product complex of the gas-phase abstraction Mo((CH3)3CN)2Cl2 + SiH3 → Mo((CH3)3CN)2Cl + SiH3Cl, spin multiplicity 2 / ωB97M-V//ωB97X-D3(BJ) (remark: not checked against measurements) / relative enthalpy ΔH at 298 K (isolated reactants taken as zero) -96.9 kJ mol⁻¹
carbon substituted on an Si site at the coincidence interface of tetragonal WSi₂(110) with Si-terminated 3C-polytype SiC(111), interfacial solute density of one atom per 0.71 nm², 4:9 surface cells in coincidence at 0.2°, SiC side strained by -1.7% and -2.5% / GGA-PBEsol (remark: the same calculation in r2SCAN missed its lab check; an idealized interface, with no sites tried inside the SiC; a lower, rearranged form isn't counted; includes a transfer of charge that parted faces wouldn't have) / change in Griffith work of interfacial separation per solute atom (Rice-Wang, negative if embrittling), solute on the SiC fracture surface -0.77 eV
MgO [Fm-3m], Ga on Mg's site next to Sc on Mg's site, charge -1, spin 1/2, about C2v symmetry, nucleus: Ga with 6 O at 2.19 to 2.44 Å, part of the defect, 2.71 Å from the atom with the most spin / PBEsol on HSE06 geometries (remark: not a gapped ground state in this method; the isotropic part lacks core polarization) / isotropic hf interaction constant a of ⁶⁹Ga -323 MHz / axial hyperfine coupling constant b of ⁶⁹Ga (with A∥ = a + 2b) -8.64 MHz
amorphous In-Ga-O with In:Ga = 1:5, Ga atom (neighbours O at 1.89, 1.93, 1.93 and 2.14 Å; H at 1.65 Å; nearest metal Ga at 2.89 Å; 1.65 Å from the defect) at an O vacancy holding one H (charge +1; as H on metal; the missing O was bonded to 1 In and 2 Ga; nearest metals Ga at 2.0 Å, In at 2.1 Å, Ga at 3.0 Å, Ga at 3.1 Å and Ga at 3.6 Å) / LAK on r²SCAN geometries (remark: such values missed their lab check; a learned potential made the glass; the sign means little, as η is near 1) / C_Q (e²qQ/h) of ⁷¹Ga 19.0 MHz / EFG asymmetry parameter η 0.86
H₃O⁺-assisted cleavage of the Al–N bond by HF in water for the AlF₂(H₂O)-NHAl(OH)₂(H₂O) cluster model of AlN, 1 M pre-complexed etchant, +3 explicit H2O, new metal-ligand bond forms first / PBE0-D3(BJ)/SMD//B3LYP-D4 (remark: this method missed its lab check; the metal has fewer neighbors than in many solids, so may react far more easily than its film; the metal may hold too few waters; ωB97M-V's barriers on metals are below measured ones; forms with a further bridge, which can be much lower, were left out) / ΔG‡(25 °C, largest rise from reactants or any earlier minimum) 50.8 kJ mol⁻¹ / log10 of the per-bond transition state theory rate in s⁻¹ at 25 °C with 1 M preformed etchant complex 3.9
heavily doped GaSb (F-43m) with 3.12% substitution of Ga by Si ([Si] = 5.5×10²⁰ cm⁻³), ordered neutral dopants, r2SCAN+rVV10 lattice parameters of the pristine host, spin-orbit coupling neglected / TASK on r²SCAN geometries (remark: not checked against measurements; the sampled k-points may miss some valleys) / penetration of the Fermi level into the conduction band of the impurity-free host with as many electrons in a uniform positive background 0.540 eV
octafluorocyclobutane adsorbed on bare monoclinic HfO2(001), adsorbed without dissociation, 0.95/nm² / r²SCAN+rVV10 (remark: the surface is metastable, as it has a lower form; a bond of the surface opens) / net Bader charge of the adsorbate -0.02 e / ΔE_vac on adsorption -0.68 eV
monoclinic ZrO₂, Ta-N pair (Ta_Zr–N_O), charge -1, spin 1/2, on the O site with 4 Zr at a mean 2.21 Å, about C1 symmetry, nucleus: O with 1 Ta at 2.13 Å and 3 Zr at 2.19 to 2.28 Å, 2.13 Å from the atom with the most spin / r²SCAN on HSE06 geometries (remark: in a test radical the isotropic part was over 25% off the all-electron value) / isotropic ¹⁷O hyperfine constant A_iso -2.34 MHz / anisotropic part b of the ¹⁷O hyperfine interaction (A∥ = a_iso + 2b) -4.47 MHz
amorphous Ga-Zn oxide (Ga:Zn = 5:1), O atom (bonded to 2 Ga and 1 Zn; 2.87 Å from the defect) at two interstitial H from a split H2 (charge 0; as one H on metal and a hydroxyl; the metals nearest to either H are Ga at 1.6 Å, Ga at 2.4 Å, Ga at 2.5 Å, Zn at 2.8 Å and Ga at 3.0 Å) / LAK on r²SCAN geometries (remark: such values missed their lab check; a learned potential made the glass) / nuclear quadrupole coupling constant C_Q of ¹⁷O 5.62 MHz
hydroxylated α-Al₂O₃(11̄02) surface with 4.1 terminal and 4.1 bridging OH groups per nm², band of the O-H stretch of hydrogen-bonded OH bonded to three Al (3 modes per cell) at the reacting site before the step O-H* + SiMe3(NMe2) → O-SiMe3* + HNMe2, A_cell = 1.2 nm² / GGA-PBEsol / average length of the stretching bonds 1.053 Å
ZrO₂ (orthorhombic, Pca21, polar) with 3.12% of the anions replaced by N and 3.12% by Cl, mechanically free, Zr₃₂O₆₀N₂Cl₂ cell, monodomain, long axis as 1, polarization as 3, sign of P taken from the fluorite reference / r²SCAN (remark: not checked against measurements) / elastic stiffness coefficient c11 (Voigt notation) 337 GPa / elastic stiffness coefficient c22 (Voigt notation) 360 GPa / elastic stiffness coefficient c33 (Voigt notation) 362 GPa / elastic stiffness coefficient c23 (Voigt notation) 119 GPa / elastic stiffness coefficient c13 (Voigt notation) 91 GPa / elastic stiffness coefficient c12 (Voigt notation) 127 GPa
Ta(110) with 3.3×10¹⁴ Br/cm² on its terrace, etch step *TaBr + *Br → TaBr2(g) (the Ta is an adatom, and takes Br from the terrace), A = 1.23 nm² per surface cell / r²SCAN+rVV10 (remark: not checked against measurements; the open-shell product is less sure; the saddle may be that of another motion) / effective barrier including desorption, defined as the largest rise from any state to a later state 5.90 eV
ZrSi₂ [No. 63], F interstitial defect (Fᵢ), P_HF = P_H₂ = 1 bar, solid solution only, compounds not considered / r²SCAN+rVV10 on rescaled r²SCAN geometries (remark: not checked against measurements) / log₁₀ ceq (dissolved F atoms per host atom, T = 100 °C) -29.2 / log₁₀ ceq (dissolved F atoms per host atom, T = 400 °C) -18.3 / log₁₀ ceq (dissolved F atoms per host atom, T = 800 °C) -13.2
heavily doped CdTe (F-43m) with 3.12% substitution of Te by Cl ([Cl] = 4.5×10²⁰ cm⁻³), ordered neutral dopants, r2SCAN+rVV10 lattice parameters of the pristine host, spin-orbit coupling neglected / TASK on r²SCAN geometries (remark: not checked against measurements) / carrier group velocity at the Fermi surface divided by that of the pristine host band, corrected for the array's zone folding 0.97 / retained spectral weight (unfolded band, Fermi surface) 82 % / Cl character of the band at the Fermi surface 2.6 % / fraction of the band on the replaced host atom prior to doping, at the Fermi surface 1.5 %
GaAs, Mn atom occupying a Ga lattice site (Mn_Ga), charge -1, spin 5/2, about Td symmetry, nucleus: Mn with 4 As at 2.51 Å, part of the defect and with the most spin / DD-PBE0 on HSE06 geometries / ∫(ρ↑ − ρ↓) dV over the atom's Voronoi cell 4.535 electrons
oxygen-vacancy–hydrogen complex near the interface of Al₂O₃-capped GaN(0001), 2.7 Å from the Ga-face GaN (0001) interface (interface 1) into the amorphous Al₂O₃ / r²SCAN (remark: one site in one model; one charge is only metastable; includes a wider rearrangement of the stack; the same calculation in HSE06 missed its lab check) / defect transition level (+1/-1) above EV of GaN 3.00 eV / defect transition level (0/-1) above EV of GaN 2.48 eV
gas-phase dissociative ionization e⁻ + Sc(iPr)Cl₂ → ScCl₂⁺ + iPr + 2 e⁻ / B2GP-PLYP-D3(BJ)//ωB97X-D3(BJ) (remark: not checked against measurements) / thermochemical reaction threshold ΔE(0 K) 9.85 eV
exchange reaction SiHCl₂CH₃(g) + Al(CH₃)₃(g) → SiCl₂(CH₃)₂(g) + AlH(CH₃)₂(g) / ωB97X-D3(BJ) / activation entropy ΔS‡ at 298 K and 1 bar for the singlet pathway from isolated reactants -198.0 J/(mol K) / ΔZPVE from the separated reactants to the singlet TS 11.6 kJ mol⁻¹
F⁻-induced rupture of the Si–Si bond in the model SiGe cluster SiF₃-Si(SiH₃)₂GeH₃ in water, plus 3 explicit H2O, etchant conc. 1 M, proceeding associatively / r²SCAN-D4/SMD//B3LYP-D4 (remark: this method missed its lab check; the vibrations don't confirm a saddle) / ΔG‡(25 °C, largest rise from reactants or any earlier minimum) 35.1 kJ mol⁻¹ / base-10 logarithm of the per-bond Eyring rate in s⁻¹ at 25 °C and an etchant concentration of 1 mol L⁻¹ 6.6
W₂C [No. 162], Ta impurity, chemical potentials bounded by the elemental phases or spontaneous vacancy formation, competing compounds not considered / optB86b-vdW on r²SCAN geometries (remark: the same calculation in r2SCAN missed its lab check) / equilibrium activation energy for diffusion by the W vacancy mechanism, relative to its most stable site (W-rich limit) 4.67 eV / equilibrium activation energy for diffusion by the W vacancy mechanism, relative to its most stable site (C-rich limit) 4.60 eV
Ru(0001) with one hcp-bound O atom per four top-layer Ru atoms (2×2 periodicity), F atom (bonded to 2 Ru of the surface) of the adsorbed product of the step WF6 → WF5* + F*, adsorption density 0.99 nm⁻² / RPBE ΔSCF on r²SCAN+rVV10 geometries (remark: its lab check passed, but had no case like this; the product may have lower forms) / F 1s BE (vs. EF, one-point calibration to experiment) 682.83 eV
SiH2(NHtBu)2 adsorbed on bare hexagonal La2O3(0001), coverage 0.83 per nm², intact / r²SCAN+rVV10 (remark: not checked against measurements) / binding energy to the surface (negative if bound) -1.75 eV
HCOOH* → HCO* + OH* step on acac-precovered Mo(321) (1.8 acac nm⁻²), 1.67 nm² cell, acac: acetylacetonate / r²SCAN+rVV10//rev-vdW-DF2 (remark: not checked against measurements; the layer has a lower arrangement that the search missed) / ΔE of reaction with adsorbates at infinite separation -1.98 eV
cubic CaF₂, O-O pair (O_F–O_F), charge 0, D2h symmetry, local vibrational mode: the 3rd highest of 3 / r²SCAN (remark: may lie within the host's longitudinal optical band) / mode kinetic energy fraction on the second of the defect's two O atoms 0.46 / KE(O)/KE(mode) for one of the defect's two O atoms 0.42 / fraction of the mode's kinetic energy on a Ca atom 2.24 Å from the defect's O atom 0.02 / fraction of the mode's kinetic energy on a Ca atom 2.25 Å from the defect's O atom 0.02 / angle of the mode eigenvector to a ⟨110⟩ axis at the second of the defect's two oxygen atoms 0 deg